IGZO (P2/m), Cr-on-Ga substitution, Ga and Zn ordered in rows, charge +2, spin 1/2, about Cs symmetry, nucleus: Ga with 5 O at 1.86 to 2.10 Å, 3.33 Å from the atom with the most spin, mean of 2 alike | hybrid DFT (HSE06) | ⁶⁹Ga quadrupole coupling constant 25.9 MHz | η 0.37 | site spin magnetisation (Voronoi-cell integration) 0.000 electrons